Simulation summary

With r2SCAN+rVV10, we obtain for NpBa4Se6 in R-3c a n(Ba 5p) per atom summed over filled states of 6.0, an occupied Ba 5p band centre relative to the VBM of -12.62 eV, a n(Np 6d) per atom summed over filled states of 2.5, a n(Np 5f) per atom summed over filled states of 4.0, an occupied Np 5f band centre relative to the VBM of -0.69 eV and a n(Se 4p) per atom summed over filled states of 5.1.